First-principles data

formula & case & functional & total spin squared ⟨S²⟩ at an interatomic distance of 0.9 Å & total spin squared ⟨S²⟩ at an interatomic distance of 1 Å & total spin squared ⟨S²⟩ at an interatomic distance of 1.1 Å & total spin squared ⟨S²⟩ at an interatomic distance of 1.2 Å & total spin squared ⟨S²⟩ at an interatomic distance of 1.3 Å & total spin squared ⟨S²⟩ at an interatomic distance of 1.4 Å \\
\hline
an isolated pair of neutral Lu and Re atoms & lowest electronic state found, spin-unrestricted & scalar-relativistic r²SCAN & 0.00 & 0.00 & 0.00 & 0.00 & 0.00 & 0.00 \\